First-principles data

We ran r²SCAN on Ag in an interstitial position in gallium trifluoride in Cmcm, #63 and found that its volume that one added Ag atom takes up is 6.5 Å³ and its change of the cell's net moment with one Ag atom added is 0.81 μB.
When Ag in an interstitial position in Mg$_{10}$Cd$_{4}$SnTe$_{16}$ in Imm2, #44 is calculated with r2SCAN+rVV10, the volume that one added Ag atom takes up is 27.2 Å³ and the change of the cell's net moment with one Ag atom added is 0.00 μB.
When Ag in an interstitial position in TiTa(PO$_{4}$)$_{3}$ in R$\bar{3}$, #148 is calculated with r²SCAN, the volume that one added Ag atom takes up is 7.5 Å³ and the change of the cell's net moment with one Ag atom added is 1 μB.
When Ag in an interstitial position in Mg$_{2}$GeTe$_{4}$ in Pnma, #62 is calculated with r2SCAN+rVV10, the volume that one added Ag atom takes up is 13.3 Å³ and the change of the cell's net moment with one Ag atom added is 0.00 μB.
When Ag in an interstitial position in Mg$_{2}$SnSe$_{4}$ in P2/m, #10 is calculated with r2SCAN+rVV10 (remark: in a cell of 49 atoms), the volume that one added Ag atom takes up is 8.5 Å³.
We ran r2SCAN+rVV10 on Ag in an interstitial position in Mg$_{4}$In$_{4}$SiTe$_{12}$ in P3, #143 and found that its volume that one added Ag atom takes up is 20.4 Å³ and its change of the cell's net moment with one Ag atom added is 0.00 μB.
When Ag in an interstitial position in Mg$_{16}$GeTe$_{18}$ in P3, #143 is calculated with r2SCAN+rVV10 (remark: in a cell of 35 atoms), the volume that one added Ag atom takes up is 23.3 Å³.
When Ag in an interstitial position in Mg$_{16}$SnTe$_{18}$ in P3, #143 is calculated with r2SCAN+rVV10 (remark: in a cell of 35 atoms), the volume that one added Ag atom takes up is 25.3 Å³.
When Ag in an interstitial position in Hg$_{11}$Cd$_{15}$Te$_{20}$Se$_{6}$ in R3m, #160 is calculated with r2SCAN+rVV10, the volume that one added Ag atom takes up is 45.0 Å³ and the change of the cell's net moment with one Ag atom added is 0.00 μB.
We ran r²SCAN on Ag in an interstitial position in TlHfF$_{7}$ in P2$_{1}$, #4 and found that its volume that one added Ag atom takes up is 25.1 Å³ and its change of the cell's net moment with one Ag atom added is 0.00 μB.
When Ag in an interstitial position in ordered ZrSe$_{0.75}$S$_{1.25}$ in R3m, #160 is calculated with r2SCAN+rVV10, the volume that one added Ag atom takes up is 10.1 Å³ and the change of the cell's net moment with one Ag atom added is 0.00 μB.
When Ag in an interstitial position in Cd$_{14}$GeTe$_{16}$ in I$\bar{4}$2m, #121 is calculated with r2SCAN+rVV10, the volume that one added Ag atom takes up is 17.9 Å³ and the change of the cell's net moment with one Ag atom added is 0.00 μB.
We ran r2SCAN+rVV10 on interstitial Ag in Cd30SnSe21S11 in Cm and found that its volume that one added Ag atom takes up is 26.7 Å³ and its change of the cell's net moment with one Ag atom added is 0.87 μB.
We ran r2SCAN+rVV10 on Ag in an interstitial position in HgCd$_{2}$Se$_{2}$S in Cmc2$_{1}$, #36 and found that its volume that one added Ag atom takes up is 17.7 Å³ and its change of the cell's net moment with one Ag atom added is 0.00 μB.
When interstitial Ag in Hg2ScIn3Sn2S12 in Imm2 is calculated with r2SCAN+rVV10, the volume that one added Ag atom takes up is 9.4 Å³ and the change of the cell's net moment with one Ag atom added is 0.00 μB.
We ran r2SCAN+rVV10 on Ag in an interstitial position in ordered SnSe$_{0.75}$S$_{1.25}$ in R3m, #160 and found that its volume that one added Ag atom takes up is 13.2 Å³ and its change of the cell's net moment with one Ag atom added is 0.00 μB.